First-principles data

With r2SCAN meta-GGA, we obtain for W2CoIn (I4/mmm) a volume of 16.7 Å³/atom.
Calculations on Lu15Co16Ni17 (R-3m) with r2SCAN meta-GGA yield a volume of 14.3 Å³/atom.
With r2SCAN+rVV10, we obtain for Cs2PtGe2 (C2/c) (no spin) a volume of 32.8 Å³/atom.
With r2SCAN meta-GGA, we obtain for KSr4Hf3Ti2ON9 (P4/nmm) a volume of 15.8 Å³/atom.